formula, symmetry, system, method, lowest optical phonon frequency at Γ (imaginary shown as negative) [cm-1]
Al2PAs, R3m, -, DFT (PBE), 90.12
B20 CoSi, P213, -, DFT (PBE), 187.6
ZrCd3, I4/mmm, -, PET-OMAD-S (machine-learned potential), 70.14
InGa2AlAs4, P-4m2, -, DFT (PBEsol), 51.34
AlVO4, Cmmm, -, DFT (PBE), -395.3
Be2Cd4SeTe5, Pmm2, -, DFT (PBEsol), 24.96
ScAlO3, C2/c, -, rigid-ion Morse (force field), -208.6
1T-SnSe2, P-3m1, +4.5% shear strain between [1-100] and [11-20], MACE-MPA-0+D3(BJ) (machine-learned potential), 116.7
cubic SrTiO3, Pm-3m, +4.5% biaxial strain in the (001) plane, DFT (PBEsol), -278.7
NaAgNb2O6, R3, -, SevenNet-0 (machine-learned potential), 71.32
SnSiC2, P-4m2, -, SevenNet-0 (machine-learned potential), 235.4
Ge7Sn, P3m1, -3% biaxial strain in the (0001) plane, GFN1-xTB (tight binding), 26.59